Simulation summary

Formula  Symmetry  Functional  Minimum first-shell distance around La [Å]  Longest La bond length in the first coordination shell [Å]
La2OSe2  P21/c  DFT (PBEsol)  2.387  2.435
La2Ru3Fe3Si4  P2/m  DFT (PBEsol)  3.126  3.632
AgLaSTe  P2$_1$/c  DFT (PBE)  2.951  3.019
LaYCo4Au4As4  Pm  DFT (PBEsol)  3.007  3.507
La$_4$B$_2$N$_5$  C2/m  DFT (PBEsol)  2.444  2.982
ScLaBr$_4$Cl$_2$  Pm  DFT (r2SCAN)  2.808  3.597